DFT results

crystal	symmetry	system	theory	remark	result
reaction Al(N(CH3)2)3* → Al(N(CH3)2)2* + N(CH3)2* on Al/Ni-terminated NiAl(110) precovered with 1.2 iPr-dad per nm²	-	1.64 nm² cell, iPr-dad: 1,4-diisopropyl-1,4-diazabutadiene	rev-vdW-DF2	this method missed its lab check on clean surfaces' barriers	activation barrier relative to the adsorbed reactant 0.92 eV; transition-state energy relative to that on the clean surface, both referenced to the gas phase 0.73 eV
solid Bi(iPr)3	-	molecular crystal, space group Pc, 2 formula units per primitive cell	r2SCAN+rVV10//rev-vdW-DF2	the same calculation in rev-vdW-DF2 missed its lab check on differences between like compounds; melting and decomposition are ignored; the crystal's vibrations may need more k-points	decadic logarithm of the saturation pressure p_sat in Pa at -25 °C -1.2; decadic logarithm of the saturation pressure p_sat in Pa at 25 °C 1.7; decadic logarithm of the saturation pressure p_sat in Pa at 75 °C 3.7; sublimation temperature T_sub at a vapour pressure of 1 mmHg 307 K
amorphous Ga-Zn oxide (Ga:Zn = 1:2)	-	O atom (bonded to 2 Ga and 1 Zn at 1.85 to 1.93 Å), defect-free, quenched sample 6	r2SCAN with semicore states	such values missed their lab check; a learned potential made the glass	electric quadrupole coupling constant C_Q of the O-17 nucleus 2.64 MHz
amorphous In-Ga oxide (In:Ga = 1:5)	-	O atom (bonded to 1 In and 2 Ga; 2.88 Å from the defect) at an O vacancy (charge 0; the missing O was bonded to 1 In and 2 Ga; nearest metals Ga at 1.4 Å, In at 1.7 Å, Ga at 2.6 Å, Ga at 3.5 Å and Ga at 3.5 Å)	r2SCAN meta-GGA	such values missed their lab check; a learned potential made the glass; includes a lasting rearrangement of the glass	electric quadrupole coupling constant C_Q of the O-17 nucleus 5.25 MHz; quadrupolar asymmetry parameter ηQ 0.54
a-GaZnO (Ga:Zn = 1:5)	-	O atom (bonded to 1 Ga and 3 Zn; 2.99 Å from the defect) at interstitial H (charge -1; as a hydroxyl; nearest metals Zn at 2.4 Å, Zn at 2.6 Å, Zn at 2.7 Å, Zn at 2.7 Å and Zn at 2.7 Å)	LAK on r2SCAN geometries	such values missed their lab check; a learned potential made the glass; metals trap two of the electrons, and in HSE06 such forms are almost never as stable as charge +1; includes a lasting rearrangement of the glass	electric quadrupole coupling constant C_Q of the O-17 nucleus -3.30 MHz
3C-silicon carbide	#216	Pb at the C position, charge +3, 3 unpaired electrons, no free-carrier scattering, 1e20 defects/cm³	r2SCAN + T-matrix and Boltzmann transport	this method missed its lab check on dopants that give free carriers; leaves out scattering by the defect's spin or reorientation	average inverse relaxation time for phonon-defect scattering at 2 THz (mass term only) 5.5 ns⁻¹; average inverse relaxation time for phonon-defect scattering at 3 THz (mass term only) 87 ns⁻¹; average inverse relaxation time for phonon-defect scattering at 4 THz (mass term only) 940 ns⁻¹; average inverse relaxation time for phonon-defect scattering at 6 THz (mass term only) 120 ns⁻¹; average inverse relaxation time for phonon-defect scattering at 8 THz (mass term only) 64 ns⁻¹; average inverse relaxation time for phonon-defect scattering at 12 THz (mass term only) 79 ns⁻¹
Rh(100) surface carrying 7.0 adsorbed fluorine atoms per nm², with no termination before adsorption	-	reaction 1/2 F2(g) → F(surface), 1.15 nm² cell	r2SCAN+rVV10	this method missed its lab check; its electronic state is in doubt	mean ΔE_rxn from zero up to this coverage -3.11 eV; mean energy of reaction for raising the coverage from 3.5 per nm² to this value -3.07 eV
orthorhombic Hf₀.₅Zr₀.₅O₂ (space group Pbca, antipolar)	-	clamped to the polar phase's (101) plane at +1% biaxial strain, in its own lowest orientation, one quasi-random Hf16Zr16O64 cell	r2SCAN+rVV10	-	mean qB(Hf) 2.73 e; mean qB(Zr) 2.69 e; mean qB(O) -1.36 e
bare (110)-oriented rutile GeO₂ surface	-	etch step *GeCl2 + HCl(g) → *GeCl2-Cl + H (on 1 O) (HCl splitting its H-Cl bond; once the site has reacted with 2 HCl), 1.07 nm² cell	RPBE//r2SCAN+rVV10	not checked against measurements; sensitive to the slab's thickness	energy of adsorption before reaction (negative = favourable) 0.05 eV
clean InN(0001)-2×2 with In adatoms	-	reaction C3H8(g) → CH(CH3)2* + H* (dissociative adsorption; CH(CH3)2 goes to the In adatom and H to the In rest atom) at an adatom and the nearest rest atom (bare In and bare In), 1.30 nm² cell	r2SCAN+rVV10	not checked against measurements; its electronic state is in doubt; the path was followed in a higher electronic state; the surface has already gained unpaired spins	ΔE_ads before reaction (negative if bound) -0.44 eV
diamond cubic silicon	-	complex formed by substitutional S and interstitial F, net spin 0 μB at charge +1 and 1 μB at charge 0	DD-r2SCAN	it has rearranged away from the named sites; from an extrapolated curve; such barriers missed their lab check, and real ones can be far lower	classical thermal barrier for electron capture from the 1D configuration-coordinate model, starting charge state +1 0.17 eV
a-Al₂O₃/a-InGaZn₄O₇ stack	-	O atom (bonded to 3 Al at 1.72 to 1.88 Å and 1 Zn at 2.08 Å; 2.4 Å from the defect's centre; 2.0 Å into the amorphous Al2O3 from the interface) at an O vacancy (charge +2; 0.1 Å into the amorphous Al2O3 from the interface) in a stack	HSE06 ΔSCF	atoms' shifts narrowly missed their lab check; one small model of the interface; includes a wider rearrangement of the stack	O 1s BE shift (reference: mean peak position inside the amorphous Al₂O₃, defect absent) 0.87 eV